Computed values

r²SCAN+rVV10 gives LaRu2Si2 [I4/mmm] a net moment of 0.0 μB/atom. r²SCAN+rVV10 gives orthorhombic MgHfSe3 [#70] a net moment of 0.0 μB/atom. r²SCAN+rVV10 gives a (111)-oriented surface of rock-salt tin(II) telluride [#225] a surface energy of 0.4 J/m2. DFT-r2SCAN gives cubic Mg6ZrO8 [#225] a volume of 11 Å³/atom. r²SCAN+U predicts that Fe7O9F3 [R3] has a largest atomic moment of 4.00 μB, a magnetisation of 0.29 T and a lead of parallel spins over the best other order of -231 meV per magnetic atom. r²SCAN+rVV10 gives orthorhombic Si3Se2S4 [#72] a net moment of 0.0 μB/atom. DFT-r2SCAN predicts that a (100)-oriented surface of cubic Mg2Ti3Se8 [#198] has an ionization energy of 6.2 eV. DFT-r2SCAN gives interstitial He in Ti8C2N3 [C2/m] a binding energy of one added He atom of -2.86 eV, a volume that one added He atom takes up of 5.1 Å³ and a change of the cell's net moment with one He atom added of 0.00 μB. DFT-r2SCAN gives a (0001)-oriented surface of rhombohedral Ba4As2Br [#166] (remark: on (0001), N next to Ba, H to As and Ba) a barrier to splitting gaseous NH3 in r2SCAN of 0.42 eV, a barrier to splitting adsorbed NH3 in r2SCAN of 1.00 eV and a transition-state energy for splitting NH3 in r2SCAN of 0.42 eV. DFT-PBEsol gives the (100) surface of BiCu2O4 [I41/a] a surface energy of 1.0 J/m2. DFT-HSE06 gives monoclinic Sr3Ca3CuNi4O15 [#5] a theoretical least direct gap of 2.01 eV. DFT-HSE06 gives monoclinic Mg4Ti3O10 [#15] a net moment of 0.0 μB/atom.